{"compound": "FeCo2Pt", "space_group": "No. 47", "system": "(110)-oriented surface, 6.3 Å thick", "method": "PBE", "total magnetic moment per atom [μB/atom]": 1.67}
{"compound": "MoP2", "space_group": "C2/m", "system": "(100) surface, 14.9 Å film", "method": "LDA", "electronic density of states near the Fermi level (within about 0.2 eV) [states/eV per atom]": 0.340}
{"compound": "BaAu2", "space_group": "P6/mmm", "system": "(11-20) surface, 12.0 Å film", "method": "LDA", "remark": "doubtful", "electronic density of states near the Fermi level (within about 0.2 eV) [states/eV per atom]": 0.262}
{"compound": "ZrIr3", "system": "thin (111)-oriented layer, approximately 9 Å thick, with Ru on the outermost Ir sites", "method": "PBE", "mean nearest-neighbor separation [Å]": 2.732, "geometric thickness (center to center of the outermost atoms) [Å]": 6.800, "minimum distance d_min from a substitution site to any atom in the rest of the slab [Å]": 2.727}
{"compound": "ordered In0.5Al0.5Sb", "space_group": "No. 156", "system": "(11-20)-oriented surface, 9.1 Å thick", "method": "PBE", "ionization energy [eV]": 4.90}
{"compound": "ordered Si0.5Ge0.5", "space_group": "No. 44", "method": "PBE", "calculated minimum direct energy gap [eV]": 1.187}
{"compound": "CdZnSSe", "space_group": "P3m1", "system": "Br substituting for Se (next to 3 Cd and 1 Zn), 1 in 8", "method": "PBE", "a-axis lattice constant [Å]": 4.110, "cell length c [Å]": 13.81, "average of the 4 shortest interatomic distances from the doping site [Å]": 2.814, "relative change in volume per atom [%]": 1.659}
{"compound": "CuAu-I ordered InGaAs2", "space_group": "P-4m2", "system": "neutral Li interstitial, 32-atom cell, from the pure elements", "method": "revPBE", "remark": "doubtful: it includes the strain energy of another functional's geometry", "ΔE_f [eV]": 0.44}
{"compound": "KNaTiF6", "space_group": "F-43m", "system": "Cs substituting for K, 1 in 4", "method": "LAK", "remark": "doubtful: it includes the strain energy of another functional's geometry", "substitution energy E_sub [eV]": 0.07}
{"compound": "PtAu", "space_group": "P-6m2", "system": "(11-20) surface, 12.5 Å film", "method": "LDA", "electronic density of states near the Fermi level (within about 0.2 eV) [states/eV per atom]": 0.576}
{"compound": "ordered Ga0.75Al0.25Sb0.25P0.25As0.5", "space_group": "No. 6", "method": "HSE06@PBE", "calculated bandgap energy [eV]": 1.07}
{"compound": "HgS", "space_group": "P3221", "system": "Bi substituting for S, 1 in 12", "method": "r2SCAN", "remark": "doubtful: it includes the strain energy of another functional's geometry", "substitution energy E_sub [eV]": 1.50}
{"compound": "ordered Hf0.5Zr0.5SeTe", "space_group": "No. 12", "system": "ultrathin sheet, 2L", "method": "r2SCAN+rVV10", "electronic density of states near the Fermi level (within about 0.2 eV) [states/eV per atom]": 0.131}
{"compound": "γ-InSe", "space_group": "No. 160", "system": "substitutional Zn on the In site (site 1 of 2), substitution level 1/14", "method": "PBE+D3(BJ)", "a-axis lattice constant [Å]": 4.026, "cell length c [Å]": 24.41, "average of the 4 shortest interatomic distances from the doping site [Å]": 2.516, "relative change in volume per atom [%]": -1.985}
{"compound": "Li", "system": "thin (110)-oriented layer, roughly 11 angstroms thick", "method": "PBEsol", "a-axis lattice constant [Å]": 3.066, "b-axis length [Å]": 4.335, "mean nearest-neighbor separation [Å]": 3.018, "geometric thickness (center to center of the outermost atoms) [Å]": 9.144}
{"compound": "W2Ni", "space_group": "No. 139", "system": "(101)-oriented surface, 8.9 Å thick", "method": "PBEsol", "mean nearest-neighbor separation [Å]": 2.523, "distance between the top and bottom atomic planes of the slab [Å]": 7.157, "shortest interatomic distance d_min [Å]": 2.493}
{"compound": "CrPSe4", "space_group": "No. 12", "method": "HSE06", "largest on-site spin moment [Bohr magnetons]": 3.168}
{"compound": "ScInAl2N4", "space_group": "P3m1", "system": "(11-20) surface, 8.3 Å film", "method": "r2SCAN", "calculated bandgap energy [eV]": 1.77}
{"compound": "InLiO", "space_group": "No. 123", "system": "(110)-oriented surface, 8.3 Å thick", "method": "MACE-MPA-0 (machine-learned potential)", "surface energy [J m-2]": 0.57}
{"compound": "CsKS3", "space_group": "No. 36", "method": "PBEsol+D3", "E_form [eV atom⁻¹]": -1.19}
{"compound": "rock-salt YSb", "system": "(001)-oriented surface, 6.1 Å thick", "method": "PBEsol", "electron work function [eV]": 3.99}
{"compound": "ordered LiZn0.5Cd0.5As", "space_group": "No. 115", "method": "PET-OMAD-S (machine-learned potential)", "V/N [Å³ per atom]": 18.5}
{"compound": "monoclinic HfO2", "space_group": "No. 14", "experimental value": "band gap = 5.7 eV (monoclinic)", "method": "LDA", "calculated bandgap energy [eV]": 3.86}
{"compound": "Pb2PF", "space_group": "No. 166", "system": "(11-20)-oriented surface, 8.3 Å thick", "method": "PBEsol", "calculated minimum direct energy gap [eV]": 0.399}
{"compound": "Co3IrGa12", "space_group": "No. 38", "method": "LDA", "remark": "doubtful: it includes the strain energy of another functional's geometry", "E_form [eV atom⁻¹]": -0.33}
{"compound": "In3GaTe2Se2", "space_group": "P3m1", "system": "Hg substituting for In (next to 1 In and 3 Te), 1 in 12", "method": "PBE+D4", "remark": "doubtful: the moment doesn't fit the electron count, so bands are partly filled on this k-mesh", "total spin moment per cell [Bohr magnetons]": 0.787, "largest on-site spin moment [Bohr magnetons]": 0.044}
{"compound": "Co2AgCu4", "space_group": "No. 12", "method": "EAM (force field)", "G_VRH [GPa]": 30.84, "polycrystalline Young's modulus (Hill) [GPa]": 85.26, "Poisson's ratio ν_H in the Hill approximation": 0.382, "longitudinal sound velocity v_l (polycrystalline) [km s⁻¹]": 4.239, "isotropic aggregate V_S [km s⁻¹]": 1.851, "Debye temperature from elastic wave velocities [K]": 267.1}
{"compound": "TaNbCN", "space_group": "Cm", "system": "(010) surface, 4.5 Å film", "method": "PBE", "mean nearest-neighbor separation [Å]": 2.098, "distance between the top and bottom atomic planes of the slab [Å]": 2.824, "shortest interatomic distance d_min [Å]": 2.019}
{"compound": "LaYAl2O6", "space_group": "R32", "system": "neutral Al vacancy, 40-atom cell", "method": "PBEsol", "mean outward relaxation of the nearest neighbours around the defect [Å]": 0.121, "maximum atomic displacement in the host lattice [Å]": 0.572}
{"compound": "ordered Mg0.5Hg0.5O", "space_group": "No. 156", "system": "(11-20)-oriented surface, 6.7 Å thick", "method": "PBE", "calculated bandgap energy [eV]": 1.57}
{"compound": "Ni2In3", "space_group": "No. 164", "system": "(0001)-oriented surface, 16.1 Å thick", "method": "PBE", "surface energy [J m-2]": 1.00}
{"compound": "Ti3TaSi8", "space_group": "No. 21", "system": "substitutional Hf on the Ti site (site 2 of 2), substitution level 1/6", "method": "r2SCAN", "remark": "doubtful: it includes the strain energy of another functional's geometry", "substitution energy E_sub [eV]": 0.32}